Simulation summary

r2SCAN predicts that the lanthanum yttrium tantalum oxide LaY2TaO7 (Cmcm) has an rms vibrational amplitude of Ta in the a direction at 298 K of 0.055 Å, an rms vibrational amplitude of Ta in the b direction at 298 K of 0.055 Å, a Ta c-axis RMS displacement at 298 K of 0.057 Å, an rms vibrational amplitude of O in the a direction at 298 K of 0.080 Å, an rms vibrational amplitude of O in the b direction at 298 K of 0.077 Å and an O c-axis RMS displacement at 298 K of 0.078 Å.

r²SCAN+U predicts that the potassium manganese molybdenum oxide K4MnMo4O15 (P-3) has an average on-site force constant of K of 41 N/m, an average on-site force constant of Mn of 132 N/m, an average on-site force constant of Mo of 926 N/m and an average on-site force constant of O of 253 N/m.